Si vacancy with added 2 H near the interface of amorphous SiO2 on amorphous InGaZnO4, depth in a-SiO2 = 1.8 Å, relative to interface 1 by r²SCAN (remark: one site in one model; a metastable level in HSE06; includes a wider rearrangement of the stack; the same calculation in HSE06 missed its lab check) -> (+2/+1) charge transition level above the VBM of amorphous InGaZnO4 0.49 eV, (+1/0) charge transition level above the VBM of amorphous InGaZnO4 0.57 eV
near-interface N_O in an a-Al2O3/a-InGaZnO4 stack, depth in a-InGaZnO4 = 0.2 Å, relative to interface 1 by TASK (remark: one site in one model; includes a wider rearrangement of the stack; its depth differs with its charge; the same calculation in HSE06 missed its lab check) -> (+5/+4) charge transition level above the VBM of amorphous InGaZnO4 1.43 eV, (+5/0) charge transition level above the VBM of amorphous InGaZnO4 1.33 eV, (+4/-1) charge transition level above the VBM of amorphous InGaZnO4 1.29 eV
V_O with H and F added, near the amorphous HfO2/amorphous InGaZnO4 interface, depth in a-HfO2 = 5.7 Å, relative to interface 1 by HSE (remark: one site in one model; one charge is only metastable; this method missed its lab check) -> (+2/0) charge transition level above the VBM of amorphous InGaZnO4 3.72 eV